First-principles data

According to r2SCAN+rVV10, LaAl2PBr6 (P2/c, no. 13) has a calculated density of 3.59 g cm⁻³ and a cohesive energy of the solid of 3.88 eV atom⁻¹.